First-principles data

## zinc-blende Ge0.5Si0.5 in F-43m, P interstitial (P(i)), ordered model, q = +1, without phonon-carrier scattering
HSE06 (partly with r2SCAN force constants) + T-matrix and Boltzmann transport results
remark: the same calculation in r2SCAN missed its lab check on dopants that give free carriers; from a small supercell, whose images affect the defect strongly; the real, disordered material conducts heat much less well; rough, as an atom is too loosely held to be harmonic
number density of defects degrading the 300 K lattice thermal conductivity by 10%: 5.2e+18 per cm³
number density of defects degrading the 300 K lattice thermal conductivity by 50%: 7.6e+19 per cm³

## tetragonal P42/nmc HfO2 co-doped with Nb on 12.5% of cation sites and N on 6.25% of anion sites, cell and ions relaxed to zero stress, single Hf28Nb4O60N4 SQS cell
r2SCAN+rVV10 results
remark: not checked against measurements
min(a_pc, b_pc, c_pc): 5.047 Å
intermediate edge length of the pseudocubic cell: 5.048 Å
longest pseudocubic lattice constant: 5.198 Å

## Ru (0001), bare, reaction CoCp(CO)2 → C7H4CoO2* + H* (by C-H scission; CoCp(CO)2 = dicarbonyl(cyclopentadienyl)cobalt) at a full inhibitor layer of bis(dimethylamino)dimethylsilane (bound by SiMe2(NMe2)2 → SiC6H17N2* + ½ H2; 1.9 per nm²), 1.57 nm² surface unit cell
rev-vdW-DF2//r2SCAN+rVV10 results
remark: not checked against measurements; no path to this product was searched; the inhibitors move aside, over an unknown barrier
reaction energy to the adsorbed products, relative to the separated reactants: -2.31 eV

## IGZO in P2/m, S-on-O substitution (S(O)), Ga and Zn ordered in rows, charge +1, spin 1/2, on the O site with 2 Ga and 2 Zn at a mean 2.03 Å, about Cs symmetry, nucleus: In with 6 O at 2.12 to 2.26 Å, 3.38 Å from the atom with the most spin
DFT-HSE06 results
remark: this charge is never the stable one; the isotropic part lacks core polarization
¹¹⁵In isotropic hyperfine constant: -24.6 MHz
¹¹⁵In anisotropic HF coupling A_aniso (A∥ = A_iso + 2A_aniso): -0.58 MHz

## gas-phase dissociation Ti(NEtMe)3 → Ti(NEtMe)2 + NEtMe
B2GP-PLYP-D3(BJ)//ωB97X-D3(BJ) results
remark: not checked against measurements
ΔE_diss(0 K): 3.61 eV

## In-Zn-O in the amorphous phase (In:Zn at. ratio 1:1), In atom (bonded to 6 O; 3.64 Å from the defect) at an O vacancy holding one H (charge +1; as H on metal; the missing O was bonded to 1 In and 3 Zn; nearest metals Zn at 1.9 Å, Zn at 2.0 Å, Zn at 2.1 Å, Zn at 2.7 Å and In at 3.0 Å)
LAK on r2SCAN geometries results
remark: such values missed their lab check, which had only other elements; a learned potential made the glass; includes a lasting rearrangement of the glass
C_Q (e²qQ/h) of ¹¹⁵In: -126 MHz

## interstitial F in amorphous In-Ga oxide (In:Ga = 3:1), charge -1, as a fluoride ion, with F bonded to Ga at 1.86 Å, In at 2.55 Å
DFT-r2SCAN results
remark: a learned potential made the glass
highest defect-mode frequency in the harmonic, fixed-host approximation: 467 cm^-1
QTAIM charge of that F atom: -0.80 e

## a-InGaZnO (In:Ga:Zn = 10:1:1), Zn atom (bonded to 4 O; 3.51 Å from the defect) at an O vacancy holding one H (charge -1; as H on metal; the missing O was bonded to 4 In; nearest metals In at 2.2 Å, In at 2.4 Å, In at 2.5 Å, In at 2.6 Å and In at 2.6 Å)
LAK on r2SCAN geometries results
remark: such values missed their lab check; a learned potential made the glass; it may ionize in a larger cell; metals trap two of the electrons, and in HSE06 such forms are almost never as stable as charge +1
C_Q(⁶⁷Zn): -15.7 MHz

## amorphous Si3N4 with 4.3 NH2 and 4.3 NH per nm², etch step (*N)3SiF + HF(g) → (*N)2SiF2 + *NH (HF breaking the Si-N back bond, with a neighbouring group of the surface as the proton's relay), at the Si that starts bonded to F at 1.61, N at 1.74, N at 1.74 and N at 1.75 Å, whose 1.74 Å bond breaks, 1.16 nm² cell
r2SCAN+rVV10 results
remark: one patch of a glass that a learned potential made; one site of one small amorphous model; the saddle covers only a later part of the step; the surface is metastable, as it has a lower form
Si-F distance at the transition state (a bond that the reaction forms): 1.59 Å
N-H distance at the transition state (a bond that the reaction forms, shorter of two): 1.03 Å
N-H distance at the transition state (a bond that the reaction forms, longer of two): 1.43 Å
scissile F–H bond length in the transition structure: 2.96 Å
scissile N–H bond length in the transition structure: 1.27 Å
scissile Si–N bond length in the transition structure: 2.79 Å

## Ge-Si bond breaking by HF(aq) in SiGe modeled as a Ge(OH)2F-SiH3 cluster, associative pathway, 3 additional explicit waters, etchant concentration 1 mol/L
ωB97M-V/SMD//B3LYP-D4 results
remark: this method missed its lab check; ωB97M-V's barriers for Ge and SiGe are far above those from measured etch rates
free energy of activation ΔG_act (25 °C, max. rise from reactants or any prior minimum): 192.2 kJ/mol
log10 of the Eyring rate constant per bond (s⁻¹) at 25 °C and 1 M etchant: -20.9
decimal logarithm of the second-order Eyring rate coefficient per bond in dm³ mol⁻¹ s⁻¹ at 25 °C and infinite dilution: -20.9

## isolated neutral Ca–Se atom pair, lowest electronic state found, classical scattering, repulsive part of the potential, Ca projectile on a stationary Se target, lab-frame energy
scalar-relativistic r2SCAN results
remark: not checked against measurements
−(1/N)(dE/dx)_n at E = 151 eV: 271 eV Å²
−(1/N)(dE/dx)_n at E = 452 eV: 480 eV Å²
−(1/N)(dE/dx)_n at E = 1508 eV: 777 eV Å²
−(1/N)(dE/dx)_n at E = 4523 eV: 1150 eV Å²

## a-InGaZnO (In:Ga:Zn = 5:1:6), O atom (bonded to 1 In, 1 Ga and 2 Zn at 1.84 to 2.38 Å), quenched sample no. 1, free of defects
LAK on r2SCAN geometries results
remark: such values missed their lab check; a learned potential made the glass
¹⁷O quadrupole coupling C_Q (eQV_zz/h): -3.50 MHz

## loss of one I atom from adsorbed AlH2I to the surface, forming AlH2* and I*, on Al-terminated CuAl2(001) (θ phase)
optB88-vdW//rev-vdW-DF2 results
remark: this method puts whole depositions too far uphill
ΔE_r (each adsorbed species calculated separately): -0.04 eV

## hydroxylated (0001) surface of hexagonal La2O3 with 10.0 OH groups per nm², inhibitor layer of butanethiol (bound by BuSH + OH* → C4H9S* + H2O), 1.20 nm² surface unit cell
r2SCAN+rVV10 results
remark: this method missed its lab check on layers' densities and losses; the slab has a lower form
mean reaction energy of the molecules added between 0 and 0.8 per nm²: -0.49 eV
mean reaction energy of the molecules added between 0.8 and 1.7 per nm²: -0.28 eV
mean reaction energy of the molecules added between 1.7 and 2.5 per nm²: -0.17 eV
mean reaction energy of the molecules added between 2.5 and 3.3 per nm²: -0.17 eV
mean reaction energy of the molecules added between 3.3 and 4.2 per nm²: 0.04 eV
mean reaction energy of the molecules added between 4.2 and 5 per nm²: 0.09 eV

## gas-phase oxidative addition WCp2 + SiH4 → WH(SiH3)Cp2
ωB97X-D3(BJ) results
remark: spin-contaminated
entropy of the singlet transition state relative to the separated reactants at 298 K and 1 bar: -137.4 J/(mol K)
zero-point energy correction to the activation enthalpy from separated reactants (singlet pathway): 3.1 kJ/mol

## the aqueous cleavage of the Ga-O bond of Ga(OH)2(H2O)-OIn(OH)2(H2O) (a cluster model of an oxide of In, Ga, Zn or Sn, such as IGZO or ITO) by HF with H3O⁺, 3 further explicit waters, etchant at 1 mol/L, its parts already together, a path on which the metal first binds the new group
ωB97M-V/SMD//B3LYP-D4 results
remark: this method missed its lab check; the change with temperature is unreliable; the metal has fewer neighbors than in many solids, so may react far more easily than its film; the metal may hold too few waters; ωB97M-V's barriers on metals are below measured ones; forms with a further bridge, which can be much lower, were left out
free energy of activation ΔG_act (80 °C, max. rise from reactants or any prior minimum): 58.0 kJ/mol
log10 of the per-bond transition state theory rate in s⁻¹ at 80 °C with 1 M preformed etchant complex: 4.3